Simulation summary

With DFT-PBEsol, we obtain for a P-for-N substitution (P_N) in wurtzite GaN (neutral) an on-site force constant of P along the softest direction of 20.7 eV/Å², a middle eigenvalue of the on-site force-constant matrix of P of 20.7 eV/Å² and a P self-force constant along the stiffest principal axis of 21.1 eV/Å².
With DFT (r2SCAN), we obtain for a P-for-N substitution (P_N) in 2H-AlN (neutral) an on-site force constant of P along the softest direction of 22.6 eV/Å², a middle eigenvalue of the on-site force-constant matrix of P of 23.9 eV/Å² and a P self-force constant along the stiffest principal axis of 23.9 eV/Å².
Calculations on zinc-blende InP (space group F-43m) with DFT-PBEsol yield an on-site IFC of P (isotropic) of 10.2 eV/Å².
With hybrid DFT (HSE06), we obtain for a P-for-Sb substitution (P_Sb) in zincblende GaSb (neutral) an on-site IFC of P (isotropic) of 10.2 eV/Å².
With DFT-PBEsol, we obtain for a P-for-Al substitution (P_Al) in α-Al2O3 (neutral) an on-site force constant of P along the softest direction of 18.6 eV/Å², a middle eigenvalue of the on-site force-constant matrix of P of 18.6 eV/Å² and a P self-force constant along the stiffest principal axis of 20.3 eV/Å².